Relaxed structures from a DFT study of gaseous VHEt3; name: triethylhydridovanadium

They can include metastable forms and fragments. An ion may have rearranged or come apart. Learned potentials proposed many of the starting structures.

The neutral form of VHEt3 (6 C, 16 H and 1 V atoms, doublet), relaxed in ωB97X-D3(BJ):
23
pbc="F F F"
V -0.502 -0.171 0.697
H -1.638 0.113 1.882
C -2.122 -1.608 -1.364
C -1.002 -1.813 -0.342
H -1.837 -0.868 -2.131
H -3.045 -1.242 -0.883
H -2.384 -2.539 -1.895
H -1.261 -2.596 0.399
H -0.055 -2.132 -0.823
C 0.648 1.255 -1.708
C -0.271 1.394 -0.5
H 1.705 1.259 -1.397
H 0.471 0.309 -2.248
H 0.516 2.073 -2.437
H -0.073 2.305 0.092
H -1.347 1.425 -0.797
C 1.816 0.956 2.191
C 1.355 -0.253 1.385
H 2.675 0.727 2.845
H 2.118 1.777 1.522
H 1.011 1.341 2.841
H 1.135 -1.129 2.043
H 2.088 -0.585 0.63

The cation of VHEt3 (6 C, 16 H and 1 V atoms, charge +1, triplet), relaxed in ωB97X-D3(BJ):
23
pbc="F F F"
V -0.052 0.036 -0.082
H -1.539 -1.347 0.33
C -0.438 -1.569 -1.647
C -1.441 -2.011 -0.572
H 0.624 -1.558 -1.287
H -0.697 -0.59 -2.114
H -0.41 -2.273 -2.489
H -2.459 -2.051 -0.98
H -1.174 -2.995 -0.164
C 0.838 2.128 -0.698
C -0.633 1.938 -0.404
H 1.354 2.775 0.025
H 1.442 1.151 -0.616
H 1.074 2.458 -1.719
H -1.042 2.604 0.364
H -1.275 1.955 -1.302
C 0.456 0.263 2.187
C 1.3 -0.59 1.278
H -0.057 -0.282 2.991
H 0.976 1.136 2.603
H -0.425 0.771 1.636
H 1.229 -1.671 1.474
H 2.349 -0.28 1.186

The anion of VHEt3 (6 C, 16 H and 1 V atoms, charge -1, triplet), relaxed in ωB97X-D3(BJ):
23
pbc="F F F"
V -0.545 -0.25 0.604
H -1.917 -0.227 1.705
C -1.868 -1.779 -1.656
C -0.667 -1.891 -0.707
H -1.78 -0.889 -2.304
H -2.812 -1.661 -1.091
H -2.007 -2.652 -2.329
H -0.737 -2.825 -0.108
H 0.275 -1.971 -1.292
C 0.672 1.531 -1.536
C -0.509 1.504 -0.557
H 1.636 1.459 -0.999
H 0.637 0.668 -2.226
H 0.728 2.442 -2.168
H -0.466 2.385 0.119
H -1.468 1.591 -1.111
C 1.513 0.908 2.507
C 1.266 -0.356 1.672
H 2.429 0.874 3.134
H 1.604 1.799 1.859
H 0.667 1.106 3.191
H 1.242 -1.251 2.329
H 2.107 -0.516 0.964

The neutral form of VHEt2 (4 C, 11 H and 1 V atoms, triplet), relaxed in ωB97X-D3(BJ):
16
pbc="F F F"
V -0.499 -0.188 -0.251
H -1.935 -0.73 -0.974
C -1.142 0.408 1.985
C -0.548 1.402 0.993
H -0.48 0.174 2.831
H -2.135 0.678 2.371
H -1.348 -0.612 1.514
H 0.41 1.836 1.315
H -1.244 2.201 0.694
C 1.158 -0.402 -1.976
C 1.236 -1.143 -0.647
H 1.929 0.372 -2.102
H 1.152 -1.049 -2.866
H 0.178 0.172 -2.104
H 1.15 -2.236 -0.741
H 2.118 -0.884 -0.042

The cation of VHEt2 (4 C, 11 H and 1 V atoms, charge +1, quartet), relaxed in ωB97X-D3(BJ):
16
pbc="F F F"
V -0.753 -0.28 -0.239
H -1.166 -1.982 0.668
C -0.994 0.939 1.814
C -0.305 1.746 0.971
H -0.476 0.267 2.51
H -2.082 1.03 1.928
H -1.83 -1.605 0.842
H 0.791 1.751 0.956
H -0.812 2.515 0.373
C 1.142 -0.091 -1.647
C 0.819 -1.36 -0.892
H 2.058 0.418 -1.314
H 1.156 -0.188 -2.742
H 0.342 0.733 -1.501
H 0.521 -2.199 -1.545
H 1.589 -1.693 -0.184

The anion of VHEt2 (4 C, 11 H and 1 V atoms, charge -1, quartet), relaxed in ωB97X-D3(BJ):
16
pbc="F F F"
V 1.381 0.737 -0.12
H 2.418 0.759 1.355
C 0.287 -2.169 -0.28
C 1.135 -1.171 -1.083
H 0.711 -2.329 0.729
H -0.739 -1.787 -0.125
H 0.183 -3.174 -0.745
H 2.144 -1.607 -1.265
H 0.689 -1.035 -2.094
C -1.486 1.35 0.913
C -0.418 1.912 -0.038
H -1.811 0.342 0.596
H -2.408 1.967 0.998
H -1.086 1.236 1.938
H -0.851 2.023 -1.058
H -0.15 2.946 0.279
